TaZnGa2 (I-4m2); r2SCAN meta-GGA; colour CIELAB (L*) 72; colour CIELAB (a*) 4; colour CIELAB (b*) -3; colour CIELAB (C*) 5
BiIn2Ba (P4/mmm); r²SCAN+rVV10; colour CIELAB (L*) 86; colour CIELAB (a*) 2; colour CIELAB (b*) 0.00; colour CIELAB (C*) 2
Ga4Sn (I4/mmm); r2SCAN meta-GGA; colour CIELAB (L*) 94; colour CIELAB (a*) 0.00; colour CIELAB (b*) 0.00; colour CIELAB (C*) 0.00
AlIn2Pd4Y (R-3m); r2SCAN meta-GGA; colour CIELAB (L*) 75; colour CIELAB (a*) 15; colour CIELAB (b*) 8; colour CIELAB (C*) 17
Rh2Ni3 (I4/mmm); r2SCAN meta-GGA; colour CIELAB (L*) 87; colour CIELAB (a*) 3; colour CIELAB (b*) 0.00; colour CIELAB (C*) 3
Sr2MnFeO6 (Fm-3m); r²SCAN+U; colour CIELAB (L*) 50; colour CIELAB (a*) -5; colour CIELAB (b*) -11; colour CIELAB (C*) 12
Ga4InRhY (P4/mmm); r2SCAN meta-GGA; colour CIELAB (L*) 80; colour CIELAB (a*) -2; colour CIELAB (b*) 6; colour CIELAB (C*) 6
AuNiTa6 (Pm-3); r2SCAN meta-GGA; colour CIELAB (L*) 85; colour CIELAB (a*) -2; colour CIELAB (b*) 0.00; colour CIELAB (C*) 2
TiHfC (Pmmn); r2SCAN meta-GGA; colour CIELAB (L*) 73; colour CIELAB (a*) -1; colour CIELAB (b*) 3; colour CIELAB (C*) 3
Zn2Au3Ca3 (Cmcm); r2SCAN meta-GGA; colour CIELAB (L*) 85; colour CIELAB (a*) 2; colour CIELAB (b*) 1; colour CIELAB (C*) 3
IrRhCaAs2 (I-4m2); r2SCAN meta-GGA; colour CIELAB (L*) 73; colour CIELAB (a*) 1; colour CIELAB (b*) 3; colour CIELAB (C*) 3
Rh2CaSi2 (I4/mmm); r2SCAN meta-GGA; colour CIELAB (L*) 75; colour CIELAB (a*) 0.00; colour CIELAB (b*) 9; colour CIELAB (C*) 9
BiLa4PSe2 (P2/m); r²SCAN+rVV10; colour CIELAB (L*) 60; colour CIELAB (a*) -3; colour CIELAB (b*) -2; colour CIELAB (C*) 4
TiCrC (P-62m); r2SCAN meta-GGA; colour CIELAB (L*) 79; colour CIELAB (a*) 0.00; colour CIELAB (b*) 4; colour CIELAB (C*) 4
GaPd6Ba2Si (C2/m); r2SCAN meta-GGA; colour CIELAB (L*) 77; colour CIELAB (a*) -2; colour CIELAB (b*) -3; colour CIELAB (C*) 3
AuPt4Ca2Ge3 (P-4m2); r2SCAN meta-GGA; colour CIELAB (L*) 79; colour CIELAB (a*) 4; colour CIELAB (b*) 11; colour CIELAB (C*) 12
PdCa2Si (Amm2); r2SCAN meta-GGA; colour CIELAB (L*) 78; colour CIELAB (a*) 1; colour CIELAB (b*) 5; colour CIELAB (C*) 5
Ga4IrRh2Ca (R-3m); r2SCAN meta-GGA; colour CIELAB (L*) 78; colour CIELAB (a*) -2; colour CIELAB (b*) 8; colour CIELAB (C*) 9
Ti3HfAs2P2 (P3m1); r2SCAN meta-GGA; colour CIELAB (L*) 75; colour CIELAB (a*) 2; colour CIELAB (b*) 3; colour CIELAB (C*) 3
IrLa4AsSe2 (P2/m); r²SCAN+rVV10; colour CIELAB (L*) 65; colour CIELAB (a*) -2; colour CIELAB (b*) -4; colour CIELAB (C*) 5
V2NbSi (Cmcm); r2SCAN meta-GGA; colour CIELAB (L*) 78; colour CIELAB (a*) 0.00; colour CIELAB (b*) 2; colour CIELAB (C*) 2
Ga3Rh2Ti3 (P-62m); r2SCAN meta-GGA; colour CIELAB (L*) 79; colour CIELAB (a*) 3; colour CIELAB (b*) 2; colour CIELAB (C*) 4
Hf2RhN2 (I4/mmm); r2SCAN meta-GGA; colour CIELAB (L*) 61; colour CIELAB (a*) 9; colour CIELAB (b*) 6; colour CIELAB (C*) 11
GaNiCoFe (F-43m); r2SCAN meta-GGA; colour CIELAB (L*) 77; colour CIELAB (a*) 4; colour CIELAB (b*) -9; colour CIELAB (C*) 10